Simulation summary

[r2SCAN+rVV10] Hg2MoO4 [P2/c]: net spin moment = 0.00 μB per atom
[r2SCAN+D4] Si5N2S3Cl10 [P1]: E_latt = 103.0 kJ mol⁻¹
[r2SCAN+rVV10] Sb1 Te1 Th1 [No. 139]: bulk modulus B = 77 GPa
[r2SCAN+rVV10] Rb2ZrSe6 [P3]: volume = 28.7 Å3/atom
[r2SCAN+rVV10] Al1 Mg2 Na1 S4 [No. 8]: net spin moment = 0.00 μB per atom
[HSE06] Al2 B1 F3 O3 [No. 155]: calculated direct gap Eg^dir = 8.98 eV
[r2SCAN] RbCuNi2S4 [Cmmm]: formation energy from the elements = -0.61 eV per atom
[r2SCAN] Hf2 Zn3 Zr2 [No. 139]: ρ_calc = 9.26 g cm⁻³, formation energy ΔEcp relative to the most competing phases = 2 meV/atom, crystal binding energy relative to isolated atoms = 4.34 eV per atom, Fermi-level density of states = 0.44 per eV per atom
[r2SCAN] CaFe3O6 [C2/c]: volume = 11.8 Å3/atom
[r2SCAN] CaNi2Zn3 [P6/mmm], no spin: formation energy from the elements = -0.31 eV per atom
[r2SCAN+rVV10] B1 O8 P1 Pb4 [No. 14]: net spin moment = 0.00 μB per atom
[HSE06] silver hexacyanocobaltate(III) (Ag3Co(CN)6) [No. 162]: calculated band-gap energy = 4.86 eV
[DD-RSH-CAM with spin-orbit coupling] Ca1 H6 Li2 Sr1 [No. 123]: calculated lowest direct band-to-band transition energy minus band gap in DD-RSH-CAM = 1.67 eV
[r2SCAN+U+rVV10] VOF2 [Ima2]: formation energy from the elements = -2.83 eV per atom
[r2SCAN] Eu1 O6 Sr1 Ti2 [No. 65]: formation energy from the elements = -3.46 eV per atom
[HSE06+D3] Bi2Ge2TeSe4 [P-3m1]: net spin moment = 0.00 μB per atom